formula & case & theory & remark & result \\
\hline
interstitial Si near the interface of Si4O5N2 on Si(001) & 1.2 Å into the Si from interface 1, bonded to 1 N + 1 O + 1 Si at charge +2, bonded to 1 N + 3 Si at charge 0 & HSE & one site in one model; this method missed its lab check & effective correlation energy U_eff at charge state +1 -0.13 eV \\
GeO$_2$/Ge(110) interface with a nearby oxygen vacancy & 0.3 Å from interface 1 in a-GeO$_2$, coordinated by 2 Ge & TASK & one site in one model; the carrier is trapped on other atoms nearby; a charge may be bound only by the small cell; the same calculation in HSE06 missed its lab check & effective correlation energy U_eff at charge state -1 -3.17 eV \\
O interstitial in an amorphous In-Zn mixed oxide (In:Zn = 1:1 by moles of metal) & at a site where it rests at charge 0 as a peroxide ion, with O bonded to In at 2.19 Å, In at 2.23 Å, In at 2.30 Å, and O bonded to Zn at 1.99 Å, In at 2.27 Å & HSE & a learned potential made the glass; not checked against measurements, and a related check on crystals missed; a single hole may be bound too weakly; one site in one model; includes a lasting rearrangement of the glass & correlation energy U -0.93 eV \\
near-interface N_O in an a-HfO$_2$/a-In$_3$GaZn$_2$O$_8$ stack & mixed Ga/Hf/Zn coordination (1/1/1), 0.5 Å inside a-In$_3$GaZn$_2$O$_8$ from interface 1 & HSE & one site in one model; includes a wider rearrangement of the stack; not converged with the cell's size; this method missed its lab check & effective correlation energy U_eff at charge state +2 -0.11 eV; effective correlation energy U_eff at charge state +1 -0.27 eV \\